Simulation summary

trigonal Se (P3121), +1.5% biaxial strain in the (0001) plane | PET-OMat-S+D3(BJ) (machine-learned potential) | strain energy 1.066 meV per atom | average in-plane stress (tensile positive) 0.441 GPa
B5N3PAs (Imm2), +4.5% biaxial strain in the (100) plane | mBEEF | strain energy 59.43 meV per atom | average in-plane stress (tensile positive) 24.02 GPa
Hg2SeTe (#160), +3% biaxial strain in the (11-20) plane | r²SCAN | strain energy 12.10 meV per atom | average in-plane stress (tensile positive) 1.996 GPa
RuTaAs (#216), +1.5% biaxial strain in the (111) plane | r²SCAN | strain energy 7.733 meV per atom | average in-plane stress (tensile positive) 4.755 GPa
TiAg4Te4 (#121), -4.5% biaxial strain in the (110) plane | GGA-PBEsol | strain energy 30.15 meV per atom | average in-plane stress (tensile positive) -4.025 GPa
CaO3 (Aea2), +1.5% biaxial strain in the (001) plane, other dimensions held | r²SCAN | strain energy 3.158 meV per atom | average in-plane stress (tensile positive) 2.706 GPa
Ge2Sn4Se5Te (#156), -1.5% biaxial strain in the (11-20) plane, other dimensions held | SevenNet-l3i5 (machine-learned potential) | strain energy 3.291 meV per atom | average in-plane stress (tensile positive) -1.325 GPa
B3 BeSe, +1% biaxial strain in the (001) plane | LDA | strain energy 1.487 meV per atom | average in-plane stress (tensile positive) 1.431 GPa
CsClF6 (#148), +0.8% biaxial strain in the (0001) plane | r2SCAN+D3(BJ)-ATM | strain energy 0.265 meV per atom | average in-plane stress (tensile positive) 0.302 GPa
r-BN, +3% uniaxial strain along [11-20], other dimensions held | GFN1-xTB (tight binding) | strain energy 20.53 meV per atom | uniaxial stress (+ tensile, − compressive) 23.02 GPa
AlGa3N3As (#156), +2.4% shear strain between [1-100] and [11-20] | PET-OMat-S (machine-learned potential) | strain energy 1.416 meV per atom | shear stress 1.382 GPa
B3 AlAs, +1% biaxial strain in the (111) plane, other dimensions held | MACE-MPA-0 (machine-learned potential) | strain energy 2.892 meV per atom | average in-plane stress (tensile positive) 1.934 GPa
Mg5CaAs4 (#164), -1.5% biaxial strain in the (10-10) plane | MACE-MPA-0 (machine-learned potential) | strain energy 2.632 meV per atom | average in-plane stress (tensile positive) -1.282 GPa
Zn3Cd2S2Se3 (#160), -2% biaxial strain in the (11-20) plane | Stillinger-Weber (force field) | strain energy 7.695 meV per atom | average in-plane stress (tensile positive) -2.663 GPa
HfSr2S4 (#55), +0.5% uniaxial strain along [010] | GGA-PBEsol | strain energy 0.090 meV per atom | uniaxial stress (+ tensile, − compressive) 0.235 GPa
InK3Br4 (#139), +1.2% biaxial strain in the (001) plane | GGA-PBEsol | strain energy 1.299 meV per atom | average in-plane stress (tensile positive) 0.478 GPa